Computed values

Crystal & Symmetry & System & Functional & Remark & Result \\
\hline
tetragonal SrRhPdP2 & I-4m2 & Li dopant on a Pd site, 1 of 5 replaced & HSE06 hybrid DFT & - & D(E) averaged from about 0.4 eV below to about 0.4 eV above EF 0.430 states/eV per atom \\
tetragonal InBi & P4/nmm & - & AM05 & - & D(E) averaged from about 0.4 eV below to about 0.4 eV above EF 0.356 states/eV per atom \\
cubic TaGe & P213 & - & DFT-LDA & - & D(E) averaged from about 0.4 eV below to about 0.4 eV above EF 0.396 states/eV per atom \\
AlB2-type TaB2 & P6/mmm & - & SOGGA & - & D(E) averaged from about 0.4 eV below to about 0.4 eV above EF 0.326 states/eV per atom \\
Mg4Co & I4/m & - & GGA-PBEsol & - & D(E) averaged from about 0.4 eV below to about 0.4 eV above EF 0.556 states/eV per atom \\
hexagonal TaMo3S6Se2 & P-6m2 & neutral S vacancy (site 2 of 3), cell size N_atoms = 48 & r2SCAN meta-GGA & - & D(E) averaged from about 0.4 eV below to about 0.4 eV above EF 0.245 states/eV per atom \\
tetragonal Ba2ZnGa4Ge3 & P-4m2 & - & GGA-PBEsol & - & D(E) averaged from about 0.4 eV below to about 0.4 eV above EF 0.299 states/eV per atom \\
monoclinic Si6C5Ge & Pm & neutral Si vacancy (site 1 of 6), cell size N_atoms = 24 & r2SCAN meta-GGA & doubtful: the average over energy may be far from the value at the Fermi level itself, and can even change the other way & D(E) averaged from about 0.4 eV below to about 0.4 eV above EF 0.051 states/eV per atom \\
SrNi2Ge & P63/mmc & neutral Ni vacancy, 32-atom cell & GGA-PBEsol & - & D(E) averaged from about 0.4 eV below to about 0.4 eV above EF 0.612 states/eV per atom \\
orthorhombic ScPd4ZnGa2 & Immm & - & GGA-PBEsol & - & D(E) averaged from about 0.4 eV below to about 0.4 eV above EF 0.376 states/eV per atom \\
Hf5ZrC4N2 & P3m1 & - & HISS & - & D(E) averaged from about 0.4 eV below to about 0.4 eV above EF 0.125 states/eV per atom \\
MnFeRh4Al2 & P4/mmm & Co substituting for Mn, 1 in 4 & r2SCAN meta-GGA & - & D(E) averaged from about 0.4 eV below to about 0.4 eV above EF 0.233 states/eV per atom; spin polarization near the Fermi level 17.37 %; total spin moment per cell 34.11 μ_B; highest spin magnetic moment among all atomic sites 3.915 μ_B \\